Calculated properties

WBSe₃ [R3m]
functional: HSEsol
formation energy: -0.50 eV per atom